DFT results

Within HSE06 hybrid DFT, AgIrO6Sb in P-31c is found to have an electronic permittivity of 12.3, a refractive index of 3.51, a birefringence of 0.407, a reflectance below the gap of 0.309 and an electronic polarisability of 21.5 Å³ per formula unit.

AsBa2CuO in P21/m was studied in r2SCAN+rVV10, where its rms displacement along one axis at 0 K (Ba) equals 0.039 Å, its rms displacement along one axis at 0 K (Cu) equals 0.047 Å, its rms displacement along one axis at 0 K (As) equals 0.044 Å and its rms displacement along one axis at 0 K (O) equals 0.069 Å.

Within r2SCAN+U, BaMn2O14Si4Sr2 in C2 (calculated at 600 K) is found to have a frequency below which heat is carried (50%) of 58 cm-1 and a frequency below which heat is carried (90%) of 282 cm-1.

Sc2S3-type Lu2Se3 (calculated at 600 K) was studied in r2SCAN+rVV10, where its lattice thermal conductivity (a) equals 1.6 W/(m K), its lattice thermal conductivity (b) equals 1.6 W/(m K) and its lattice thermal conductivity (c) equals 1.6 W/(m K).

Within r2SCAN+SOC, hole carriers in AgIn2SbTe2 in Cmc21 (remark: The undoped crystal's own electrons and holes change the coefficient by 10 μV/K or more up to 10¹⁸ per cm³ at 300 K, up to 10¹⁹ at 600 K and up to 10²⁰ at 900 K, and the second set's often at heavier doping and lower temperature too. Those values, of which some even have their sign reversed, hang on the gap, and on giving electrons and holes the same relaxation time. r2SCAN usually makes a gap too narrow. HSE06 gives these bands a gap of 0.35 eV) is found to have a Seebeck coefficient at 300 K (doping 1e+18 per cm³) of 384 μV/K, a Seebeck coefficient at 300 K (doping 1e+19 per cm³) of 244 μV/K, a Seebeck coefficient at 300 K (doping 1e+20 per cm³) of 108 μV/K and a Seebeck coefficient at 300 K (doping 1e+21 per cm³) of 24 μV/K.

Within r2SCAN meta-GGA, Mn2Ru(CN)6 in P-31m is found to have a nearest neighbours (C–N) of 1.17 Å, a nearest neighbours (Ru–C) of 2.00 Å and a nearest neighbours (Mn–N) of 2.24 Å.

Electron transport in AlSe3Si in P-31m was studied in r2SCAN+SOC, where its Seebeck coefficient at 600 K (doping 1e+18 per cm³) equals -392 μV/K, its Seebeck coefficient at 600 K (doping 1e+19 per cm³) equals -212 μV/K, its Seebeck coefficient at 600 K (doping 1e+20 per cm³) equals -139 μV/K and its Seebeck coefficient at 600 K (doping 1e+21 per cm³) equals -101 μV/K.

Hole carriers in ordered In0.5Ga0.5Sb in I-42d was studied in r2SCAN+SOC (remark: The undoped crystal's own electrons and holes change the coefficient by 10 μV/K or more up to 10¹⁸ per cm³ at 300 K, up to 10¹⁹ at 600 K and up to 10¹⁹ at 900 K, and the second set's often at heavier doping and lower temperature too. Those values, of which some even have their sign reversed, hang on the gap, and on giving electrons and holes the same relaxation time. r2SCAN usually makes a gap too narrow. HSE06 gives these bands a gap of 0.39 eV), where its highest power factor over relaxation time (300 K) equals 3.9 ×10¹⁰ W/(m K² s), its highest power factor over relaxation time (600 K) equals 13 ×10¹⁰ W/(m K² s) and its highest power factor over relaxation time (900 K) equals 29 ×10¹⁰ W/(m K² s).

O3Te in C2/m was studied in r2SCAN+rVV10 and r2SCAN, where its mean longitudinal polar phonon equals 75 meV.

Y2CS in R-3m (at 600 K) was studied in r2SCAN meta-GGA, where its frequency below which heat is carried in 100 nm grains (50%) equals 114 cm-1 and its frequency below which heat is carried in 100 nm grains (90%) equals 241 cm-1.

Within HSE06+SOC, BaYAgTeSe2 in Cmcm is found to have a undoped conductivity over relaxation time (900 K) of 0.00041 ×10¹⁸ per Ω m s.

Within r2SCAN meta-GGA, Mg3O11Ta6 in P-3m1 is found to have a percent change of axes for 1 percent of volume (a) of 0.32 and a percent change of axes for 1 percent of volume (c) of 0.36.

Within r2SCAN meta-GGA, cubic FeSe2 (calculated at 600 K) is found to have a frequency below which heat is carried (50%) of 113 cm-1 and a frequency below which heat is carried (90%) of 206 cm-1.

Within r2SCAN meta-GGA, CuS2Sc in Pnma (calculated at 300 K) is found to have a median free path (heat carriers) of 34 nm, a median speed (heat carriers) of 2.9 km/s and a median lifetime (heat carriers) of 11 ps.

Within r2SCAN meta-GGA, Pb3GeO5 in P21 is found to have a largest Pockels coefficient of 1.52 pm/V, a largest n3r of 16.9 pm/V and a largest n3r over the permittivity along the field of 0.88 pm/V.

B2CaNiRu in I-4m2 was studied in r2SCAN meta-GGA, where its plasma energy equals 2.0 eV, its root mean square Fermi speed equals 0.39 ×10⁶ m/s, its coupling weighted logarithmic mean phonon energy equals 24 meV, its coupling weighted root mean square phonon energy equals 36 meV, its lambda times mean square phonon energy equals 230 meV² and its phonon energy below which half of lambda lies equals 23 meV.